r²SCAN+rVV10 gives the short-circuited Mo(110)/Pca2_1-Hf0.5Zr0.5O2(001)/Mo(110) heterostructure (8 cation planes thick, ordered alloy, bcc Mo strained to fit the film, abrupt single-domain model, polarization counted from cubic fluorite, with Y in place of all the outermost cations and 1/2 O removed for each outermost cation at its top interface, polarized toward the top interface, planes counted from the interface that the polarization points away from) (remark: not checked against measurements) an electronic density of states D(E_F) in cation layer 1 of 0.10 per eV per cation, an electronic density of states D(E_F) in cation layer 2 of 0.0063 per eV per cation, an electronic density of states D(E_F) in cation layer 3 of 0.00036 per eV per cation, an electronic density of states D(E_F) in cation layer 4 of 3.8e-05 per eV per cation, an electronic density of states D(E_F) in cation layer 5 of 9.2e-05 per eV per cation and an electronic density of states D(E_F) in cation layer 6 of 0.0010 per eV per cation.